First-principles data

VCa$_{3}$N$_{3}$ [Cmcm], Va$_{Ca}$ center, Wyckoff site 4c, atomic coordinates 0, 0.11, 0.25 / r2SCAN with HSE06 band edges (remark: further charges may be stable) / (-/2-) double acceptor level above the valence band 0.94 eV / (-/2-) double acceptor level below the conduction band 0.95 eV
chalcopyrite CdSiAs$_{2}$, P$_{Si}$ center / DD-RSH-CAM (remark: further charges may be stable) / (+/-) transition level above the valence band 1.28 eV / (+/-) transition level below the conduction band 0.23 eV
bixbyite In$_{2}$O$_{3}$ [Ia$\bar{3}$], W$_{In}$-Hf$_{In}$ / PBE0 (remark: Hf_In–W_In(+4) may not be converged) / (4+/3+) transition level above the valence band 2.56 eV
CdAg$_{2}$SiSe$_{3}$S [Cm], N$_{Se}$ center, 4b site (0.12, 0.22, 0.72) / r2SCAN+rVV10 with HSE06 band edges / (0/-) acceptor level above the valence band 0.14 eV / (0/-) acceptor level below the conduction band 1.37 eV